First-principles data

We ran r2SCAN meta-GGA on vacancy-mediated migration of rhodium in W (wolfram) (#229) (occupying the W lattice site, associated with a missing W atom) (remark: not checked against measurements) and found that its migration energy for three-dimensional diffusion is 1.85 eV, its energy of the highest solute–vacancy exchange transition state above the lowest-energy solute–vacancy pair is 1.21 eV and its solute–vacancy binding enthalpy at 0 K (positive when the pair is bound) is 0.64 eV. We ran binary-encounter-Bethe (BEB) theory on G0W0 levels//ωB97X-D3(BJ) on gaseous ZrClBr2 (name: dibromochlorozirconium) (remark: not checked against measurements) and found that its maximum total electron-impact ionization cross section is 16.5 Å² and its electron energy at the ionization cross section maximum is 63 eV. When gaseous AlCl2(dmp) (name: dichloro(3-dimethylaminopropyl)aluminium) is calculated with CCSD(T)//ωB97X-D3(BJ) (remark: not checked against measurements), the IP_vert is 9.57 eV and the adiabatic ionization energy is 8.42 eV. We ran r²SCAN on r²SCAN+rVV10 geometries on 2H-phase MoTe2 (P63/mmc) with 2.08% S-for-Te substitution (dopant concentration 5.4×10²⁰ cm⁻³) (bulk layered structure, periodically repeated neutral impurities, r2SCAN+rVV10 lattice of the pure host, spin-orbit coupling not included) (remark: not checked against measurements) and found that its number of free charge carriers in the host bands per impurity atom is 0.00. When the etch step *NH2 + *NH → *N + NH3(g) (NH3 forming from NH2 and a neighbouring NH; once the site has reacted with 3 HBr) on clean (0001) face of beta-Si3N4 (1.50 nm² slab model) is calculated with r²SCAN+rVV10 (remark: not checked against measurements; the initial surface may have a lower form; the surface is metastable, as it has a lower form), the activation energy is 1.07 eV, the ΔE‡_rev (adsorbed products → TS) is 1.45 eV and the max(E_later − E_earlier) over all pairs of states on the reaction pathway, desorption included is 2.11 eV. When the reaction Cu* + N2H4(g) → Cu(N2H4)* at a top Cu atom (originally bonded to 3 Cl) on CuCl(110) (A = 1.60 nm² per surface cell) is calculated with ωB97M-V//r²SCAN+rVV10 (remark: not checked against measurements; the whole slab distorted, so it may not be the real surface), the energy of reaction for ligand uptake is -0.85 eV. When SiHClF2 + HF → SiHF3 + HCl (gas-phase protonolysis) is calculated with PW6B95-D3(BJ)//ωB97X-D3(BJ) (remark: the same calculation in ωB97M-V missed its lab check on activation energies), the activation enthalpy at 298 K relative to the separated reactants on the singlet surface is 94.7 kJ mol⁻¹. When a C atom (bonded to 2 H, C and Ga; C-C 1.52 Å, C-Ga 2.07 Å) of intact adsorbed GaEt3 on bare Ge(100), with buckled dimers (p(2×2)) (coverage 0.78 per nm²) is calculated with r²SCAN+rVV10 (remark: at best metastable, as a reacted form is lower), the shortest C–H bond length is 1.10 Å, the C-H bond length (max) is 1.11 Å and the z coordinate relative to the highest non-hydrogen atom of the slab without adsorbate is 1.5 Å. We ran LC-ωPBE-D3(BJ)/SMD//B3LYP-D4 on the aqueous cleavage of the Si-O bond of SiF3-OTi(OH)3 (a cluster model of a silicate of Ti) by water (helped by H3PO4) (3 further explicit waters, etchant at 1 mol/L, an alternative to the lowest path found, associative path) (remark: this method missed its lab check; the metal has fewer neighbors than in many solids, so may react far more easily than its film; the metal may hold too few waters; forms with a further bridge, which can be much lower, were left out) and found that its ΔG‡ at 25 °C (maximum rise in G from the reactants or any prior minimum) is 57.6 kJ mol⁻¹. We ran rev-vdW-DF2 on the band of the C-C stretch of CH2 bonded to two C (mixed with the bend of CH bonded to two C and Ir; 2 modes per cell) at the reacting site after the step O-H* + Ir(MeCp)(chd) → O-Ir(chd)* + MeCpH (chd = 1,3-cyclohexadiene) on α-cristobalite SiO2(101) with 4.9 single silanols per nm² (1.6 nm² cell) (remark: not checked against measurements; the product may have lower forms) and found that its out-of-plane IR intensity per cell is 7.1 km/mol. We ran LC-ωPBE on a gallium dangling bond back-bonded to three nitrogen atoms near the interface of SiO2 on polar Al0.25Ga0.75N faces (0.6 Å into the Al0.25Ga0.75N from interface 1, the metal face, (0001), of Al0.25Ga0.75N against SiO2, total charge 0, reaction: among the atoms of Ga• + HF, a step that breaks F-H and forms Al-F and O-H) (remark: one path at one site in one model; an end point may not be fully relaxed; the start is hardly a minimum; the path dips below its end; not checked against measurements) and found that its ΔE = E_final − E_initial is -1.15 eV. When a pair made of a hafnium dopant on an indium site and the gallium vacancy (Hf(In)–V(Ga)) in InGaZnO4 (indium gallium zinc oxide) (#10) (with an ordered cation distribution, In sublattice site surrounded by 6 O at 2.19 Å on average, net spin moment 3 μB when the charge is +3 and 2 μB when it is +2) is calculated with DD-r²SCAN (remark: the same atoms are lower as another defect; the spin is unsure; an unsure charge correction), the offset ΔQ of the potential energy curve minima for charge states +3 and +2 is 3.75 amu^½ Å and the max. atomic displacement, +3/+2 is 0.27 Å. When a Si dangling bond (backed by three Si, a centre of the Pb family) with added H near the interface of HfO2/SiO2 on Si(110) (0.6 Å into the Si from interface 4, the lower (110) face of Si against SiO2) is calculated with HISS (remark: one site in one model; a lower structure may be missing; the same calculation in HSE06 missed its lab check), the passivation energy relative to H2 molecules (negative if exothermic) with the Fermi level at Si midgap is -1.22 eV. When a vacant O site near the interface of SiO2 on the (001) surface of Si0.5Ge0.5 strained to Si (SiO2 (amorphous), 4.2 Å in from interface 1, site with silicon coordination 2, μ_e at the Si0.5Ge0.5 valence band top, energy referred to O2 molecules) is calculated with HISS (remark: one site in one model; not checked against measurements), the E_form(q = 0) is 5.80 eV. We ran r²SCAN on HSE06 geometries on a pair made of a scandium dopant on an aluminum site and a titanium dopant on an aluminum site (Sc(Al)–Ti(Al)) in AlN (aluminium nitride) (charge -1, spin 1, about Cs symmetry, nucleus: Ti with 4 N at 2.03 to 2.22 Å, part of the defect and with the most spin) (remark: transition-metal guests' couplings missed their lab check; much of the isotropic part may be the PAW potential's error; the orbital term is left out, and may be large; in a test radical the isotropic part was over 25% off the all-electron value) and found that its ⁴⁷Ti isotropic hyperfine coupling constant is 7.21 MHz. When a bismuth dopant on a selenium site (Bi(Se)) in alpha-diarsenic triselenide (site 4e (2 × As, mean bond length 2.45 Å)) is calculated with DD-RSH-CAM (remark: this method missed its lab check on levels), the emission linewidth at 300 K for hole capture by the -1 charge state is 0.20 eV. We ran LAK on r²SCAN geometries on an O atom (bonded to 2 In and 2 Zn; 3.64 Å from the defect) at interstitial H (charge -1; as H on metal; nearest metals Zn at 1.6 Å, Zn at 1.7 Å, In at 2.8 Å, Zn at 2.8 Å and Zn at 3.3 Å) in a-In-Zn-O (cation ratio In:Zn = 1:2) (remark: such values missed their lab check; a learned potential made the glass; usually not the lowest form at this charge) and found that its ¹⁷O quadrupolar coupling constant C_Q is -1.65 MHz. We ran HSE06 hybrid DFT on a pair made of a carbon dopant on an oxygen site and an yttrium dopant on a zirconium site (C(O)–Y(Zr)) in ordered Hf0.5Zr0.5O2 (#7) (alloy with ordered site occupancies, energetically preferred defect structure taken separately for each charge) (remark: the supercell may bias an open shell's anisotropy; not checked against measurements) and found that its minimum principal component of the elastic dipole tensor, charge state +2, Fermi level at the valence band maximum (positive for expansion) is 10.9 eV, its middle eigenvalue of the elastic dipole tensor, charge state +2, E_F at the valence band maximum (positive for lattice expansion) is 16.6 eV and its P_1 in the +2 charge state for E_F = E_v (elastic dipole principal values ordered P_1 ≥ P_2 ≥ P_3, positive for dilatation of the crystal) is 23.6 eV. We ran PW6B95-D3(BJ)//ωB97X-D3(BJ) on the pre-reactive complex of the abstraction HfCl4 + GeH3 → HfCl3 + GeH3Cl in the gas phase (doublet state) (remark: not checked against measurements; strong spin-orbit coupling is left out) and found that its enthalpy relative to the separated reactants at 298 K is -24.7 kJ mol⁻¹. We ran BEEF-vdW on rescaled rev-vdW-DF2 geometries on an adsorbed layer of atomic hydrogen on the Si-terminated PtSi(011) surface (b < a < c, 10.1 × 10¹⁴ cm⁻² H) (remark: the same calculation in rev-vdW-DF2 missed its lab check on pure metals; metastable, as a structure with two adatoms bonded lies lower) and found that its mean adsorption energy per H atom relative to gaseous ½ H2, negative if exothermic is -0.18 eV. When an O atom (bonded to 4 In; 3.43 Å from the defect) at an O vacancy (charge +2; the missing O was bonded to 4 In; nearest metals In at 2.1 Å, In at 2.2 Å, In at 2.4 Å, In at 2.6 Å and In at 3.5 Å) in a-In-Ga-O (cation ratio In:Ga = 3:1) is calculated with LAK on r²SCAN geometries (remark: such values missed their lab check; a learned potential made the glass; the structure isn't a minimum in HSE06), the ¹⁷O quadrupolar coupling constant C_Q is -2.30 MHz. When octafluorocyclobutane adsorbed on bare GaAs(110) (molecularly adsorbed at 0.74 per nm²) is calculated with HSE06-D3//r²SCAN+rVV10 (remark: the same calculation in r2SCAN+rVV10 missed its lab check), the ΔE_ads (negative means binding) is -0.35 eV. We ran HSE06-D3(BJ)//r²SCAN+rVV10 on the reaction N-GaCl2* + NH3 → N-GaCl(NH2)* + HCl (co-reactant's ligand exchange; following N-H* + GaCl3 → N-GaCl2* + HCl; the grafted Ga is bonded to one N and one NH2 of the surface) on (10-10)-oriented GaN functionalized with a single NH2 at every surface Ga site and a single H at every surface N site (lateral cell size 0.99 nm²) (remark: not checked against measurements) and found that its reactant adsorption energy (negative if bound) is -0.48 eV, its overall reaction energy ΔE (isolated reactants → isolated products) is 1.11 eV, its ΔE from infinitely separated reactants to infinitely separated products for the best of the sites tested is 1.02 eV, its ΔE (separated reactants → adsorbed products, before desorption) is -0.51 eV and its desorption energy E_des of the gaseous product is 1.62 eV. We ran rev-vdW-DF2 on SiH3SiH2 adsorbed on Ir(111) precovered with 2.5 Me-amd per nm² (1.61 nm² cell, Me-amd: N,N'-dimethylacetamidinate) (remark: a bond is so stretched that an adsorbate may be little more than its pieces) and found that its total net Bader charge summed over the adsorbate atoms is 0.58 e, its work function change upon adsorption, ΔΦ is 0.19 eV and its highest harmonic vibrational frequency of the adsorbate is 2163 1/cm.